DFT results

Q: What does DFT-PBE give for rock-salt hafnium nitride (remark: doubtful)?
A: The mean magnitude of the group velocity on the Fermi surface is 10.99 10⁵ m/s.

Q: What does WC give for hexagonal mercury (space group P6/mmm, #191)?
A: The mean magnitude of the group velocity on the Fermi surface is 10.41 10⁵ m/s.

Q: What does PBE+D3(BJ) give for TiS2 (space group P-3m1)?
A: The mean magnitude of the group velocity on the Fermi surface is 3.350 10⁵ m/s.

Q: What does DFT-PBEsol give for CsCl-type MnRh (remark: doubtful)?
A: The mean magnitude of the group velocity on the Fermi surface is 3.877 10⁵ m/s.

Q: What does WC give for cubic Cu-In compound CuIn (space group Pm$\bar{3}$m, #221) (remark: doubtful)?
A: The mean magnitude of the group velocity on the Fermi surface is 11.66 10⁵ m/s.

Task: estimate the vdW-DF-cx result for cubic Au-La compound Au$_{3}$La (space group Fm$\bar{3}$m, #225).
Answer: mean magnitude of the group velocity on the Fermi surface 7.106 10⁵ m/s

Task: estimate the DFT-PBE result for hexagonal tantalum nitride (space group P6$_{3}$/mmc, #194) (remark: doubtful).
Answer: mean magnitude of the group velocity on the Fermi surface 4.805 10⁵ m/s

Q: What does DFT-PBE give for orthorhombic Mo-Co-Ni compound Mo$_{2}$CoNi (space group Pmmm, #47) (remark: doubtful)?
A: The mean magnitude of the group velocity on the Fermi surface is 3.197 10⁵ m/s.

Task: estimate the revPBE result for In2SbBi (space group P4mm) (at 6 GPa) (remark: doubtful).
Answer: mean magnitude of the group velocity on the Fermi surface 7.572 10⁵ m/s

Task: estimate the DFT (LDA) result for NbZrN2 (space group P-6m2) (remark: doubtful).
Answer: mean magnitude of the group velocity on the Fermi surface 4.299 10⁵ m/s

Task: estimate the DFT-PBEsol result for orthorhombic Mn-Co-Pt-Ni compound MnCoPtNi (space group Pmmm, #47).
Answer: mean magnitude of the group velocity on the Fermi surface 2.422 10⁵ m/s and largest atomic spin magnetic moment 2.862 μB

Q: What does DFT-r2SCAN give for B2 CuPd (space group Pm$\bar{3}$m, #221)?
A: The mean magnitude of the group velocity on the Fermi surface is 4.177 10⁵ m/s.

Q: What does DFT-PBE give for γ-CuTi-type AgTi (remark: doubtful)?
A: The mean magnitude of the group velocity on the Fermi surface is 3.529 10⁵ m/s.

Task: estimate the LAK result for tetragonal W-Ta compound WTa$_{3}$ (space group P4/mmm, #123) (remark: doubtful).
Answer: mean magnitude of the group velocity on the Fermi surface 5.641 10⁵ m/s

Q: What does DFT (LDA) give for alpha′-Ag$_{3}$In (space group Pm$\bar{3}$m, #221) (remark: doubtful)?
A: The mean magnitude of the group velocity on the Fermi surface is 12.14 10⁵ m/s.

Q: What does DFT-PBE give for hexagonal zirconium nitride (space group P6$_{3}$/mmc, #194) (-1% equibiaxial strain in (0001)) (remark: doubtful)?
A: The mean magnitude of the group velocity on the Fermi surface is 4.651 10⁵ m/s.

Task: estimate the rev-vdW-DF2 result for L12 LuAl3 (space group Pm-3m) (on the lattice of LuGa3) (remark: doubtful).
Answer: mean magnitude of the group velocity on the Fermi surface 7.160 10⁵ m/s

Q: What does LAK give for tetragonal Cu-Al compound CuAl$_{3}$ (space group P4/mmm, #123) (remark: doubtful)?
A: The mean magnitude of the group velocity on the Fermi surface is 10.46 10⁵ m/s.

Task: estimate the DFT-PBEsol result for GePbCSn (space group P3m1) (+3% biaxial strain in the (0001) plane) (remark: doubtful).
Answer: mean magnitude of the group velocity on the Fermi surface 3.521 10⁵ m/s

Task: estimate the rSCAN result for hexagonal Ni-Cu-Al compound NiCuAl$_{2}$ (space group P$\bar{6}$m2, #187) (remark: doubtful).
Answer: mean magnitude of the group velocity on the Fermi surface 5.987 10⁵ m/s

Q: What does DFT-PBE give for alpha-NiS (space group P63/mmc) (+1.2% biaxial strain in the (11-20) plane) (remark: doubtful)?
A: The mean magnitude of the group velocity on the Fermi surface is 3.388 10⁵ m/s.

Task: estimate the r2SCAN+rVV10 result for orthorhombic tungsten vanadium silicide WVSi$_{2}$ (space group Pmm2, #25) (remark: doubtful).
Answer: mean magnitude of the group velocity on the Fermi surface 4.010 10⁵ m/s

Task: estimate the DFT-r2SCAN result for PaN (space group Fm-3m) (remark: doubtful).
Answer: mean magnitude of the group velocity on the Fermi surface 3.789 10⁵ m/s

Task: estimate the DFT-PBE result for AgPd (space group P3m1) (-2.4% biaxial strain in the (11-20) plane).
Answer: mean magnitude of the group velocity on the Fermi surface 4.141 10⁵ m/s, strain energy per atom 10.23 meV atom⁻¹ and half-trace of the in-plane stress tensor (compression negative) -3.879 GPa

Q: What does DFT-r2SCAN give for InNi3 (space group I4/mmm)?
A: The mean magnitude of the group velocity on the Fermi surface is 2.441 10⁵ m/s.

Task: estimate the AM05 result for trigonal CNbSiSn (space group P3m1, #156) (remark: doubtful).
Answer: mean magnitude of the group velocity on the Fermi surface 2.879 10⁵ m/s

Q: What does vdW-DF-cx give for fcc cadmium (remark: doubtful)?
A: The mean magnitude of the group velocity on the Fermi surface is 14.80 10⁵ m/s and the energy relative to hcp is 4.55 meV atom⁻¹.

Q: What does DFT (LDA) give for hcp tin (space group P6$_{3}$/mmc, #194) (at a pressure of 3 GPa) (remark: doubtful)?
A: The mean magnitude of the group velocity on the Fermi surface is 12.68 10⁵ m/s.

Task: estimate the DFT-PBE result for D022 vanadium trialuminide.
Answer: mean magnitude of the group velocity on the Fermi surface 2.247 10⁵ m/s

Q: What does PBE+D3 give for A7 antimony (at a pressure of 6 GPa)?
A: The mean magnitude of the group velocity on the Fermi surface is 6.986 10⁵ m/s.

Task: estimate the DFT-r2SCAN result for anti-NiAs-type niobium nitride (remark: doubtful).
Answer: mean magnitude of the group velocity on the Fermi surface 4.578 10⁵ m/s

Q: What does DFT (LDA) give for tetragonal Ag-In compound AgIn (space group P4/mmm, #123) (+3.6% equibiaxial strain in (001)) (remark: doubtful)?
A: The mean magnitude of the group velocity on the Fermi surface is 11.11 10⁵ m/s and the strain energy per atom is 14.29 meV atom⁻¹.